Simulation summary

crystal, system, method, remark, result
amorphous InGaZnO4, "Ga atom (bonded to 4 O; 3.57 Å from the defect) at an O vacancy (charge +2; the missing O was bonded to 3 In and 1 Ga; nearest metals In at 2.2 Å, Ga at 2.2 Å, In at 2.4 Å, In at 2.9 Å and Zn at 3.5 Å)", r²SCAN, such values missed their lab check; a learned potential made the glass, ⁷¹Ga quadrupole coupling C_Q (eQV_zz/h) 12.3 MHz; asymmetry parameter of the nuclear quadrupole interaction 0.67
TMS-functionalized α-cristobalite SiO2(101) with 2.4 O-TMS and 2.4 OH per nm², "O atom (in C5H8O2; bonded to H and C; donating an H bond to O) of reacted acetylacetone (enol) (turned into C6H11O2 (with CH3 from the slab, on Si)), coverage 0.61 per nm²", r2SCAN ΔSCF on r2SCAN+rVV10 geometries, "its lab check passed, but had no case like this; one of several forms of this termination; other products may be lower", "O 1s core ionization energy (relative to the vacuum level of the surface with no adsorbate, calibrated using one experimental peak) 537.25 eV; O 1s binding energy shift relative to the substrate peak -0.02 eV; initial-state O 1s chemical shift referenced to the substrate signal 0.03 eV; final-state contribution to the O 1s core-level shift relative to the substrate peak -0.05 eV"